rev-vdW-DF2 run on Au/β-Si₃N₄(0001) (single adatom, clean surface) (remark: the same calculation in r2SCAN+rVV10 missed its lab check on barriers; the surface is metastable, as it has a lower form) finished: adatom migration barrier for hopping in the most favorable direction = 1.451 eV
PBEsol run on wurtzite AlN with 33.3% Gd on the cation sublattice, (0001) film, ε_xx = ε_yy = -1%, single SQS cell (Al₃₂Gd₁₆N₄₈), single ferroelectric domain (remark: the same calculation in r2SCAN+rVV10 missed its lab check) finished: d33,f (clamped film, out-of-plane) = 7.20 pm/V
HSE06-D3//r²SCAN+rVV10 run on RuCp2 adsorbed on Si(100)-(2×1), with one F on each dimer atom, adsorbed without dissociation, 0.85/nm² (remark: not checked against measurements; the gap nearly closes, so it's sensitive to the cell and method) finished: binding energy to the surface (negative if bound) = -0.38 eV
scalar-relativistic PBE0 run on isolated neutral Cd–Au diatomic system, lowest electronic state found, relative to the separated-atom limit (remark: not checked against measurements) finished: potential energy of interaction with the atoms 0.4 Å apart = 8348.5 eV, potential energy of interaction with the atoms 0.45 Å apart = 5812.4 eV, potential energy of interaction with the atoms 0.5 Å apart = 4177.4 eV, potential energy of interaction with the atoms 0.6 Å apart = 2315.2 eV, potential energy of interaction with the atoms 0.7 Å apart = 1333.3 eV, potential energy of interaction with the atoms 0.8 Å apart = 787.2 eV
r²SCAN+rVV10 run on zinc- and tantalum-codoped wurtzite GaN, with 8.33% and 4.17% of cation sites occupied, respectively, σ = 0, single SQS configuration, Ga₄₂Zn₄Ta₂N₄₈ finished: mean BEC of Ga perpendicular to c = 2.67 e, mean c-axis Born effective charge of Ga = 2.80 e, mean BEC of Zn perpendicular to c = 1.90 e, mean c-axis Born effective charge of Zn = 1.99 e, mean BEC of Ta perpendicular to c = 3.61 e, mean c-axis Born effective charge of Ta = 4.16 e
r²SCAN+rVV10 run on Ca-substituted rocksalt MgO (4 Ca_Mg per 16-f.u. cell), one SQS realization, zero-stress geometry, s.g. P1 (remark: not checked against measurements) finished: Mg effective coordination number = 5.9, maximum displacement d_max of Mg from its ideal site = 0.11 angstrom, maximum displacement d_max of O from its ideal site = 0.19 angstrom
r²SCAN run on single H substituting for one O in amorphous Ga–Zn oxide of composition Ga:Zn = 1:1, q = -1, H–Zn = 1.65 and 1.70 Å, nearest O at 2.54 Å from H (remark: a learned potential made the glass; this method's wavenumbers just missed their lab check) finished: frequency of the highest harmonic H mode = 1594 cm^-1, Bader net charge on hydrogen = -0.43 e
rev-vdW-DF2 run on dissociation of adsorbed CHCH₂CH₂C into adsorbed CCH₂CH₂C and H on Ir(211) (remark: not checked against measurements) finished: reaction energy with each species adsorbed separately = -0.50 eV
ωB97M-V/SMD//B3LYP-D4 with no outer waters run on the aqueous equilibrium [Cu(C3H2O4)(H2O)2]⁻ + C3H2O4²⁻ ⇌ [Cu(C3H2O4)2(H2O)]³⁻ + H2O, ligand, in any protonation state: malonate (remark: this method missed its lab check; the method's mean absolute error on like measurements is 8.1 log units) finished: log₁₀ K_bind (25 °C) = 3.2, standard Gibbs free energy of reaction at 25 °C = -18.1 kJ mol⁻¹
scalar-relativistic r²SCAN run on isolated neutral N–Cd diatomic system, lowest state found, φ defined by V(r) = (Z_1Z_2e²/4πε_0r)φ(r) (remark: not checked against measurements) finished: screening function χ at an internuclear separation of 1 Å = 0.0106, screening function χ at an internuclear separation of 1.1 Å = 0.00738, screening function χ at an internuclear separation of 1.2 Å = 0.00510, screening function χ at an internuclear separation of 1.3 Å = 0.00346, screening function χ at an internuclear separation of 1.4 Å = 0.00229, screening function χ at an internuclear separation of 1.5 Å = 0.00148
r²SCAN+rVV10 run on yttrium–gadolinium co-doped tetragonal HfO₂ (P42/nmc), on 3.12% and 3.12% of cation sites respectively, with 1.56% of O sites vacant as compensation, σ = 0, single SQS configuration, Hf₃₀YGdO₆₃ (remark: this method missed its lab check; functionals disagree widely) finished: tr(ε^S)/3 (static, relative) = 63.1, lowest principal static κ at fixed strain = 20.2, second-largest principal static permittivity at constant strain = 74.3, highest principal component of the static clamped-strain permittivity = 94.9
rev-vdW-DF2 run on Zn in place of one Ta atom in the top plane of the Ta(110) surface (remark: this method missed its lab check on pure metals) finished: Zn_Ta defect formation energy with chemical potentials from solid Zn and solid Ta = -0.30 eV, energy of the impurity at this site relative to the same kind of site 4.6 Å deep (negative means more stable here) = -0.67 eV
optB88-vdW//r²SCAN+rVV10 run on hydroxylated ZrO₂(1̄11) in the monoclinic phase, with 4.5 bridging OH/nm², reaction [C2H3O2]* + Hf(NMe2)4 → NMe2* + [C2H3O2]Hf(NMe2)3* (Hf(NMe2)4 = tetrakis(dimethylamido)hafnium) at a full inhibitor layer of acetic acid (bound by AcOH + OH* → C2H3O2* + H2O; 4.5 per nm²), less one molecule per cell,, 1.33 nm² periodic slab model (remark: not checked against measurements; in the adsorbed product the ligand only bridges to the surface) finished: energy of the adsorbed products relative to the separated reactants = -0.67 eV
r²SCAN+rVV10 run on O adatom on clean NiAl(110), adsorbate density 1.08 nm^-2 finished: shortest interfacial O-Ni bond, adsorbate O to substrate Ni = 1.96 angstrom, shortest interfacial O-Al bond, adsorbate O to substrate Al = 1.80 angstrom
PBEsol ΔSCF on r²SCAN+rVV10 geometries run on bare Rh(111), B atom (bonded to 3 C, and to 3 Rh of the surface) of intact adsorbed BMe3, coverage 1.01 per nm² (remark: its lab check passed, but had no case like this) finished: B 1s BE (vs. E_F, one-point calibration to experiment) = 188.99 eV
B2GP-PLYP-D3(BJ)//ωB97X-D3(BJ) run on Sb–H bond cleavage on electron attachment to gas-phase SbH giving H⁻ and neutral Sb (remark: not checked against measurements) finished: thermodynamic threshold energy at 0 K = 1.90 eV